compound & system & method & remark & nuclear quadrupole coupling constant C_Q of ⁷¹Ga [MHz] \\
\hline
amorphous InGaZnO$_{4}$ quenched at 3 K/ps & Ga atom (bonded to 4 O; 3.71 Å from the defect) at an O vacancy holding one H (charge -1; as H on metal; the missing O was bonded to 2 In and 1 Zn; nearest metals In at 1.8 Å, In at 1.8 Å, Zn at 2.0 Å, Ga at 3.0 Å and Ga at 3.4 Å) & LAK on r2SCAN geometries & such values missed their lab check; a learned potential made the glass; metals trap two of the electrons, and in HSE06 such forms are almost never as stable as charge +1 & 16.5 \\